1. ordered Ge0.75Si0.25O2 (#65): revPBE theoretical smallest direct gap 2.189 eV